Simulation summary

- In substituting for Cu in amorphous Cu₅₀Ta₅₀, mean over sites: RPBE on r2SCAN geometries (remark: the same calculation in r2SCAN missed its lab check; a learned potential made the glass; only 1 site gave a value; sites were chosen for an easy hop of the host's atom) activation energy of the vacancy hop relative to Cu's own (barrier difference less binding) -0.24 eV